We ran r²SCAN on tetragonal In₂Rh₃Zn (P4/mmm, no. 123) and found that its width of hyperbolic range is 0.00 eV and its mean interband ε2 from 800 to 2500 nm is 22.

We ran r²SCAN on orthorhombic Ag₂ScZn₁₀ (Fmmm, no. 69) and found that its width of hyperbolic range is 0.00 eV and its mean interband ε2 from 800 to 2500 nm is 49.

When Ni2RhInB (P4/mmm) is calculated with r²SCAN, the width of hyperbolic range is 0.00 eV and the mean interband ε2 from 800 to 2500 nm is 26.

We ran r²SCAN on rhombohedral CN₂O₂Ti₅ (R3̄m, no. 166) and found that its width of hyperbolic range is 0.00 eV and its mean interband ε2 from 800 to 2500 nm is 28.

We ran r²SCAN on rhombohedral AlCaCuNi (R3m, no. 160) and found that its width of hyperbolic range is 0.00 eV and its mean interband ε2 from 800 to 2500 nm is 14.

We ran r²SCAN on orthorhombic Al₄CoRhY₂ (Amm2, no. 38) and found that its width of hyperbolic range is 0.00 eV and its mean interband ε2 from 800 to 2500 nm is 31.

We ran r2SCAN+rVV10 on tetragonal BiIn₂Sn (P4mm, no. 99) and found that its width of hyperbolic range is 0.00 eV and its mean interband ε2 from 800 to 2500 nm is 105.

We ran r²SCAN on tetragonal AgBa₂In₃Sn₄ (P4̄m2, no. 115) and found that its width of hyperbolic range is 0.37 eV and its mean interband ε2 from 800 to 2500 nm is 22.

We ran r²SCAN on orthorhombic HfMgS₄Sc (Imma, no. 74) and found that its width of hyperbolic range is 0.17 eV and its mean interband ε2 from 800 to 2500 nm is 1.7.

When monoclinic HfNbS₄ (P2/m, no. 10) is calculated with r2SCAN+rVV10, the width of hyperbolic range is 0.59 eV and the mean interband ε2 from 800 to 2500 nm is 1.8.

When hexagonal As₃Mo₃Sr₂ (P6̄m2, no. 187) is calculated with r²SCAN, the width of hyperbolic range is 0.23 eV and the mean interband ε2 from 800 to 2500 nm is 6.8.

When La2Pt3Ga5 (Ibam) is calculated with r²SCAN, the width of hyperbolic range is 0.00 eV and the mean interband ε2 from 800 to 2500 nm is 42.

When tetragonal La₄Zn (I4/mmm, no. 139) is calculated with r²SCAN, the width of hyperbolic range is 0.00 eV and the mean interband ε2 from 800 to 2500 nm is 38.

When orthorhombic Ag₂GaMg₈ (Immm, no. 71) is calculated with r²SCAN, the width of hyperbolic range is 0.00 eV and the mean interband ε2 from 800 to 2500 nm is 39.

When tetragonal CrNbTa₂ (P4/mmm, no. 123) is calculated with r²SCAN, the width of hyperbolic range is 0.00 eV and the mean interband ε2 from 800 to 2500 nm is 34.

We ran r²SCAN on tetragonal Rh₃Sc (I4/mmm, no. 139) and found that its width of hyperbolic range is 0.00 eV and its mean interband ε2 from 800 to 2500 nm is 70.

We ran r²SCAN on tetragonal Mo₄RhV₅ (P4/mmm, no. 123) and found that its width of hyperbolic range is 0.00 eV and its mean interband ε2 from 800 to 2500 nm is 71.

We ran r²SCAN on tetragonal Au₂Ho₅Sb (I4/mcm, no. 140) and found that its width of hyperbolic range is 0.00 eV and its mean interband ε2 from 800 to 2500 nm is 35.

When Sc5Rh3 (Cmmm) is calculated with r²SCAN, the width of hyperbolic range is 0.00 eV and the mean interband ε2 from 800 to 2500 nm is 43.

We ran r²SCAN on Mg5Ir3 (Cmmm) and found that its width of hyperbolic range is 0.00 eV and its mean interband ε2 from 800 to 2500 nm is 43.

We ran r²SCAN on orthorhombic Nb₅Ta₆W (Immm, no. 71) and found that its width of hyperbolic range is 0.00 eV and its mean interband ε2 from 800 to 2500 nm is 13.

We ran r²SCAN on RuRh2 (I4/mmm) and found that its width of hyperbolic range is 0.00 eV and its mean interband ε2 from 800 to 2500 nm is 107.

When orthorhombic AlSc₂Y (Immm, no. 71) is calculated with r²SCAN, the width of hyperbolic range is 0.00 eV and the mean interband ε2 from 800 to 2500 nm is 29.

When Sc6Ga2Al (Immm) is calculated with r²SCAN, the width of hyperbolic range is 0.00 eV and the mean interband ε2 from 800 to 2500 nm is 40.

We ran r²SCAN on tetragonal CrNi₅Sb (P4/mmm, no. 123) and found that its width of hyperbolic range is 0.00 eV and its mean interband ε2 from 800 to 2500 nm is 60.

When monoclinic Cu₂InSi (P2₁/m, no. 11) is calculated with r²SCAN, the width of hyperbolic range is 0.00 eV and the mean interband ε2 from 800 to 2500 nm is 43.

We ran r²SCAN on orthorhombic Cu₄La₃ (Cmcm, no. 63) and found that its width of hyperbolic range is 0.00 eV and its mean interband ε2 from 800 to 2500 nm is 54.

We ran r²SCAN on monoclinic IrMg₈Rh₂ (C2/m, no. 12) and found that its width of hyperbolic range is 0.00 eV and its mean interband ε2 from 800 to 2500 nm is 31.

When monoclinic Nb₃Ru₂Ta₂ (C2/m, no. 12) is calculated with r²SCAN, the width of hyperbolic range is 0.00 eV and the mean interband ε2 from 800 to 2500 nm is 58.

When tetragonal CrMoNi₂ (I4/mmm, no. 139) is calculated with r²SCAN, the width of hyperbolic range is 0.00 eV and the mean interband ε2 from 800 to 2500 nm is 54.

When Zr4Ru3Zn (Pmmm) is calculated with r²SCAN, the width of hyperbolic range is 0.00 eV and the mean interband ε2 from 800 to 2500 nm is 33.

When tetragonal Bi₂SnY (P4/mmm, no. 123) is calculated with r2SCAN+rVV10, the width of hyperbolic range is 0.00 eV and the mean interband ε2 from 800 to 2500 nm is 36.